First-principles data

hybrid DFT (HSE06) gives a Sb-on-Se substitution (Sb_Se) (site 2 of 2) in Zn₆SSe₂Te₃ (Cm) (1/4 substitution) (remark: doubtful: the cell isn't fully relaxed) a computed widest gap near the Fermi level of 0.493 eV, a computed gap between filled and empty levels of 0.000 eV, a net spin moment of the cell of 0.500 μB and a largest spin moment on one atom of 0.145 μB. hybrid DFT (HSE06) gives ZrNbRu₂ (110) (Fm3̄m) (9.0 Å thin film) a work function of 4.37 eV. DFT (LDA) predicts that a neutral In interstitial in Mg7In (C2/m) (32-atom cell, Mg-rich) (remark: doubtful: it includes the strain energy of another functional's geometry) has a formation energy of 1.34 eV. SOGGA gives a Se-on-Br substitution (Se_Br) in InSb₂O₄Br (P4/mmm) (1/4 substitution) (remark: doubtful) a net spin moment of the cell of 0.260 μB and a largest spin moment on one atom of 0.091 μB. DFT (PBEsol) predicts that a Ga-on-Sn substitution (Ga_Sn) (next to 3 S, 2 Se and 1 Te) in Sn₄S₃Se₂Te₃ (Cm) (1/8 substitution) has a density of states within about 0.4 eV of the Fermi level of 0.284 states/eV per atom. DFT (PBEsol) predicts that Ba2MgAg3Zn4 (P-4m2) has a density of states within about 0.4 eV of the Fermi level of 0.566 states/eV per atom. PBEsol+DMFT predicts that a neutral Li vacancy defect (Vac_Li) in LiNbIrAl (F4̄3m) (simulation box of 32 atoms) has a largest lasting moment of a d shell in the paramagnet of 0.049 μB and a largest instantaneous moment of a d shell of 1.725 μB. DFT (r2SCAN) gives substitutional Na (Na_Si) (site 2 of 3) in open-framework Si (Si24) (1/36 substitution) a lattice constant a of 3.745 Å, a lattice constant b of 10.84 Å, a lattice constant c of 12.78 Å, a mean distance from the doped site to its 4 nearest neighbours of 2.972 Å and a change in volume per atom of -0.409 %. PET-MAD-S 1.6+D3(BJ) (machine-learned potential) gives Be₃ZnCd₂Se₃Te₃ (P31m) a volume of 24.1 Å³ per atom. PBEsol+DMFT gives a neutral Cr-on-Al antisite in ZnCrAlS4 (Imma) (28-atom cell) a largest lasting moment of a d shell in the paramagnet of 3.124 μB and a largest instantaneous moment of a d shell of 3.327 μB. r2SCAN+SOC gives Rb₂TcBr₂I₄ (001) (C2/m) (12.6 Å thin film) (remark: doubtful: a label or description may not fit the structure that was computed) a work function of 5.29 eV. r2SCAN+SOC gives a Ca-on-Sr substitution (Ca_Sr) in SrRuIr₂Ga₄ (R3̄m) (1/4 substitution) a density of states within about 0.4 eV of the Fermi level of 0.355 states/eV per atom. DFT (PBEsol) gives Zr₂Ti₂CN₃ (112̄0) (R3m) (6.3 Å thin film) a mean distance to the nearest neighbour of 2.032 Å, a distance between the film's outermost nuclei of 4.710 Å and a shortest distance between two atoms of 1.938 Å. DFT (r2SCAN) predicts that La₂Hf₂O₅Se₂ (101) (I4/mmm) (4.0 Å thin film) has a surface energy of 0.86 J/m². DFT (PBEsol) predicts that Ga₅NAs₄ (100) (Imm2) (5.8 Å thin film) has a surface energy of 0.68 J/m². HISS predicts that an O-on-Br substitution (O_Br) in a sheet of RhTeBr (1/12 substitution) has a computed widest gap near the Fermi level of 2.082 eV, a computed gap between filled and empty levels of 2.082 eV, a net spin moment of the cell of 1 μB and a largest spin moment on one atom of 0.695 μB. rVV10 predicts that a neutral H vacancy defect (Vac_H) in BaHAt (P4/nmm) (simulation box of 24 atoms) has a net spin moment of the cell of 0.999 μB and a largest spin moment on one atom of 0.028 μB. DFT (r2SCAN) gives the (10-11) surface of YFe6Si6 (P6/mmm) (11.1 Å film) a surface energy of 1.84 J/m². hybrid DFT (HSE06) predicts that a Se-on-Ge substitution (Se_Ge) in MgGeAs₂ (I4̄2d) (1/8 substitution) (remark: doubtful: it includes the strain energy of another functional's geometry) has a substitution energy of 2.19 eV. hybrid DFT (HSE06) predicts that Cs₂Cu₂CrTe₄ (C2/m) has a formation energy of -0.64 eV per atom. B3LYP+SOC predicts that Al₂SbP (P4̄m2) has a volume of 25.3 Å³ per atom. hybrid DFT (HSE06) predicts that PbSn₂Te₃ (Immm) has a computed widest gap near the Fermi level of 0.496 eV and a computed gap between filled and empty levels of 0.496 eV. DFT (r2SCAN) gives a neutral Si-on-Pd antisite defect (Si_Pd) in ZrPdSi (Pnma) (simulation box of 24 atoms) a mean outward shift of the defect site's first shell of neighbours of -0.004 Å and a largest shift of a host atom of 0.181 Å. DFT (r2SCAN) gives EuCd₂Sb₂ (0001) (P3̄m1) (14.9 Å thin film) a surface energy of 0.40 J/m².